Computed values

crystal, space group, system, functional, remark, average phonon-defect scattering rate at 0.5 THz due to force-constant changes only [ns⁻¹], average phonon-defect scattering rate at 1 THz due to force-constant changes only [ns⁻¹], average phonon-defect scattering rate at 1.5 THz due to force-constant changes only [ns⁻¹], average phonon-defect scattering rate at 2 THz due to force-constant changes only [ns⁻¹], average phonon-defect scattering rate at 3 THz due to force-constant changes only [ns⁻¹]
zinc blende indium phosphide, "F-43m, no. 216", "interstitial Ni atom, charge +1, 1 unpaired electron, no free-carrier scattering, 1e20 defects/cm³", HSE06 (partly with r²SCAN force constants) + T-matrix and Boltzmann transport, "the same calculation in r2SCAN missed its lab check on dopants that give free carriers; the defect's scattering is probably a little low; leaves out scattering by the defect's spin or reorientation; from a small supercell, whose images affect the defect strongly", 0.018, 0.65, 19, 49, 40